- Hf at the Σ3 (112)[1-10] symmetric tilt grain boundary in fcc Rh, substituting on the most open Rh site, one solute atom per 0.71 nm²: r2SCAN meta-GGA (remark: this method missed its lab check) segregation energy relative to a substitutional site in bulk Rh (negative = favorable segregation) -0.21 eV